Calculated properties

Re7B3 in P63mc, wavelength: 633, thickness: 10 by DFT-r2SCAN => metric chroma (C*) 4, integrated solar absorptance A_sol of an optically flat surface 38 %, visible light transmittance of a 10 nm thick film 16 %, spectral bandwidth of optical hyperbolicity 0.00 eV